DFT results

DFT (PBEsol) run on BaHCl, (100) film, about 9 Å thick, with Pb for the outermost Ba finished: thickness t measured between outermost atomic centres = 6.479 Å, minimum distance d_min from a substitution site to any atom in the rest of the slab = 1.984 Å
DFT (PBE) run on WMoO6 in P4mm, tetragonal, Nb_W center, doped at 1 in 4, biaxially strained by -1.5% in the (001) plane finished: a = 5.251 Å, unit cell dimension c = 4.235 Å, average nearest-neighbor distance at the 5-coordinate dopant site = 1.921 Å, per-atom volume change ΔV/V_0 = 1.568 %